First-principles data

At the r2SCAN+rVV10//rev-vdW-DF2 level, the reaction Pt(acac)2(g) → Pt(s) + 3 C2H2(g) + 4 CO(g) + 4 H2(g) (acac: acetylacetonate) (remark: this method missed its lab check, putting depositions too far uphill) shows an electronic reaction energy ΔE_r of 13.27 eV, a Gibbs free energy change at 200 °C for gaseous reactants and products each at 1 bar of 4.79 eV, a Gibbs free energy change at 300 °C for gaseous reactants and products each at 1 bar of 3.31 eV and a Gibbs free energy change at 400 °C for gaseous reactants and products each at 1 bar of 1.84 eV.

At the RPBE//rev-vdW-DF2 level, the reaction Sc(N(CH3)2)3(g) + SiH3N(CH3)2(g) → ScSi(s) + 4 CH3NCH2(g) + 7/2 H2(g) (remark: this method missed its lab check, putting depositions too far uphill) shows an electronic reaction energy ΔE_r of 3.61 eV, a Gibbs free energy change at 200 °C for gaseous reactants and products each at 1 bar of -0.54 eV, a Gibbs free energy change at 300 °C for gaseous reactants and products each at 1 bar of -1.26 eV and a Gibbs free energy change at 400 °C for gaseous reactants and products each at 1 bar of -1.99 eV.

According to rev-vdW-DF2, the reaction Ti(N(CH3)2)3Cp(g) + 3/2 (CH3)2NNH2(g) → TiN(s) + CpH(g) + 3/2 HN(CH3)2(g) + 3 CH3NCH2(g) + H2(g) + 1/2 NH3(g) (remark: this method missed its lab check, putting depositions too far uphill) has an electronic reaction energy ΔE_r of 0.73 eV, a Gibbs free energy change at 200 °C for gaseous reactants and products each at 1 bar of -3.09 eV, a Gibbs free energy change at 300 °C for gaseous reactants and products each at 1 bar of -3.77 eV and a Gibbs free energy change at 400 °C for gaseous reactants and products each at 1 bar of -4.45 eV.

According to rev-vdW-DF2, the reaction Ru(Me-amd)2(CO)2(g) + 10/3 O3(g) → Ru(s) + 6 CO2(g) + 4 HCN(g) + 7 H2(g) (Me-amd: N,N'-dimethylacetamidinate) (remark: this method missed its lab check, putting depositions too far uphill) has an electronic reaction energy ΔE_r of -17.03 eV, a Gibbs free energy change at 200 °C for gaseous reactants and products each at 1 bar of -26.52 eV, a Gibbs free energy change at 300 °C for gaseous reactants and products each at 1 bar of -28.17 eV and a Gibbs free energy change at 400 °C for gaseous reactants and products each at 1 bar of -29.83 eV.

At the RPBE//rev-vdW-DF2 level, the reaction CoCp2(g) + 1/3 (CH3)2NNH2(g) → Co(s) + 2 CpH(g) + 2/3 HCN(g) (remark: this method missed its lab check, putting depositions too far uphill) shows an electronic reaction energy ΔE_r of 0.27 eV, a Gibbs free energy change at 200 °C for gaseous reactants and products each at 1 bar of -0.85 eV, a Gibbs free energy change at 300 °C for gaseous reactants and products each at 1 bar of -1.06 eV and a Gibbs free energy change at 400 °C for gaseous reactants and products each at 1 bar of -1.26 eV.

According to optB88-vdW//rev-vdW-DF2, the reaction Cu(P(CH3)3)(acac)(g) + Al(CH3)3(g) → Cu(s) + Al(acac)(CH3)2(g) + P(CH3)3(g) + CH3(g) (acac: acetylacetonate) (remark: this method missed its lab check, putting depositions too far uphill) has an electronic reaction energy ΔE_r of -0.59 eV, a Gibbs free energy change at 200 °C for gaseous reactants and products each at 1 bar of -1.18 eV, a Gibbs free energy change at 300 °C for gaseous reactants and products each at 1 bar of -1.28 eV and a Gibbs free energy change at 400 °C for gaseous reactants and products each at 1 bar of -1.39 eV.

At the r2SCAN+rVV10//rev-vdW-DF2 level, the reaction MoO2Br2(g) + 5 Si2Cl6(g) + 2 H2(g) → MoSi2(s) + 1/2 SiBr4(g) + 15/2 SiCl4(g) + 2 H2O(g) (remark: this method missed its lab check, putting depositions too far uphill) shows an electronic reaction energy ΔE_r of -3.28 eV, a Gibbs free energy change at 200 °C for gaseous reactants and products each at 1 bar of -3.96 eV, a Gibbs free energy change at 300 °C for gaseous reactants and products each at 1 bar of -4.14 eV and a Gibbs free energy change at 400 °C for gaseous reactants and products each at 1 bar of -4.30 eV.

According to optB88-vdW//rev-vdW-DF2, the reaction Ir(CH2CHCH2)(CO)3(g) + 17/4 O2(g) → Ir(s) + 3 CO2(g) + 3 CO(g) + 5/2 H2O(g) (remark: this method missed its lab check, putting depositions too far uphill) has an electronic reaction energy ΔE_r of -16.15 eV, a Gibbs free energy change at 200 °C for gaseous reactants and products each at 1 bar of -18.19 eV, a Gibbs free energy change at 300 °C for gaseous reactants and products each at 1 bar of -18.61 eV and a Gibbs free energy change at 400 °C for gaseous reactants and products each at 1 bar of -19.02 eV.

According to RPBE//rev-vdW-DF2, the reaction 2 Ni(Me-amd)2(g) + 3 SiH2I2(g) → Ni2Si(s) + 2 SiI3N(C(CH3)(NCH3))(CH3)(g) + 2 HMe-amd(g) + 2 H2(g) (HMe-amd: N,N'-dimethylacetamidine, Me-amd: N,N'-dimethylacetamidinate) (remark: this method missed its lab check, putting depositions too far uphill) has an electronic reaction energy ΔE_r of -4.80 eV, a Gibbs free energy change at 200 °C for gaseous reactants and products each at 1 bar of -4.85 eV, a Gibbs free energy change at 300 °C for gaseous reactants and products each at 1 bar of -4.90 eV and a Gibbs free energy change at 400 °C for gaseous reactants and products each at 1 bar of -4.96 eV.

At the rev-vdW-DF2 level, the reaction Co(tmeda)Cl2(g) + 3 Al(C2H5)3(g) → CoAl(s) + 2 AlCl(g) + 11 C2H4(g) + 2 HCN(g) + 15/2 H2(g) (tmeda: tetramethylethylenediamine) (remark: this method missed its lab check, putting depositions too far uphill) shows an electronic reaction energy ΔE_r of 13.52 eV, a Gibbs free energy change at 200 °C for gaseous reactants and products each at 1 bar of -0.95 eV, a Gibbs free energy change at 300 °C for gaseous reactants and products each at 1 bar of -3.47 eV and a Gibbs free energy change at 400 °C for gaseous reactants and products each at 1 bar of -5.98 eV.

According to r2SCAN+rVV10//rev-vdW-DF2, the reaction Co(EtCp)2(g) + 2 SiH3N(CH3)2(g) → CoSi2(s) + 2 cyclo[C(CCH2)CHCHCHCH](g) + 2 CH3NCH2(g) + 7 H2(g) (remark: this method missed its lab check, putting depositions too far uphill) has an electronic reaction energy ΔE_r of 8.16 eV, a Gibbs free energy change at 200 °C for gaseous reactants and products each at 1 bar of 1.95 eV, a Gibbs free energy change at 300 °C for gaseous reactants and products each at 1 bar of 0.91 eV and a Gibbs free energy change at 400 °C for gaseous reactants and products each at 1 bar of -0.14 eV.

At the r2SCAN+rVV10//rev-vdW-DF2 level, the reaction 2 Ni(iPr-dad)2(g) + 9/2 [AlH(CH3)2]2(g) → Ni2Al3(s) + 6 AlH2(CH3)(g) + 12 CH3CCH(g) + 8 HCN(g) + 41/2 H2(g) (iPr-dad: 1,4-diisopropyl-1,4-diazabutadiene) (remark: this method missed its lab check, putting depositions too far uphill) shows an electronic reaction energy ΔE_r of 54.20 eV, a Gibbs free energy change at 200 °C for gaseous reactants and products each at 1 bar of 19.94 eV, a Gibbs free energy change at 300 °C for gaseous reactants and products each at 1 bar of 14.09 eV and a Gibbs free energy change at 400 °C for gaseous reactants and products each at 1 bar of 8.23 eV.

At the r2SCAN+rVV10//rev-vdW-DF2 level, the overall reaction 5 Mo(C₆H₆)₂(g) + (3/2) Si₂H₆(g) ⟶ Mo₅Si₃(s) + 10 C₆H₆(g) + (9/2) H₂(g) (remark: this method missed its lab check, putting depositions too far uphill) shows an electronic reaction energy ΔE_r of -11.30 eV, a Gibbs free energy change at 200 °C for gaseous reactants and products each at 1 bar of -16.61 eV, a Gibbs free energy change at 300 °C for gaseous reactants and products each at 1 bar of -17.69 eV and a Gibbs free energy change at 400 °C for gaseous reactants and products each at 1 bar of -18.76 eV.

According to r2SCAN+rVV10//rev-vdW-DF2, the reaction WF6(g) + 3 CH3CH2OH(g) → W(s) + 3 CH3CHO(g) + 6 HF(g) (remark: this method missed its lab check, putting depositions too far uphill) has an electronic reaction energy ΔE_r of 6.02 eV, a Gibbs free energy change at 200 °C for gaseous reactants and products each at 1 bar of 2.08 eV, a Gibbs free energy change at 300 °C for gaseous reactants and products each at 1 bar of 1.35 eV and a Gibbs free energy change at 400 °C for gaseous reactants and products each at 1 bar of 0.62 eV.

At the RPBE//rev-vdW-DF2 level, the reaction MoO2(acac)2(g) + 3/4 Al(CH3)3(g) → Mo(s) + 3/4 Al(acac)(CH3)2(g) + 1/2 CH2CCHCCH(g) + 9/2 HCHO(g) (acac: acetylacetonate) (remark: this method missed its lab check, putting depositions too far uphill) shows an electronic reaction energy ΔE_r of 5.99 eV, a Gibbs free energy change at 200 °C for gaseous reactants and products each at 1 bar of 2.50 eV, a Gibbs free energy change at 300 °C for gaseous reactants and products each at 1 bar of 1.86 eV and a Gibbs free energy change at 400 °C for gaseous reactants and products each at 1 bar of 1.23 eV.

At the rev-vdW-DF2 level, the reaction 2 MoCl5(g) + 5/2 N2H4(g) → Mo2N(s) + 2 N2(g) + 10 HCl(g) (remark: this method missed its lab check, putting depositions too far uphill) shows an electronic reaction energy ΔE_r of -0.33 eV, a Gibbs free energy change at 200 °C for gaseous reactants and products each at 1 bar of -6.15 eV, a Gibbs free energy change at 300 °C for gaseous reactants and products each at 1 bar of -7.11 eV and a Gibbs free energy change at 400 °C for gaseous reactants and products each at 1 bar of -8.09 eV.